{"formula": "Cd3HgS3Se", "sg": "P4/mmm", "xc": "PET-MAD-S 1.6 (machine-learned potential)", "polycrystalline shear modulus in the Voigt-Reuss-Hill approximation [GPa]": 31.64, "Young's modulus E in the Hill approximation [GPa]": 83.08, "c11 [GPa]": 113.1, "c12 [GPa]": 53.74, "c13 [GPa]": 51.93, "c33 [GPa]": 124.3}
{"formula": "MgBeMn2Te4", "sg": "Cm", "xc": "DFT-PBEsol", "polycrystalline shear modulus in the Voigt-Reuss-Hill approximation [GPa]": 13.31, "Young's modulus E in the Hill approximation [GPa]": 36.15, "maximum spin magnetic moment on a single atom [Bohr magnetons]": 4.116, "Poisson's ratio (Hill)": 0.358, "longitudinal sound speed in the polycrystalline material [km s⁻¹]": 3.533, "shear sound speed (polycrystalline) [km s⁻¹]": 1.662}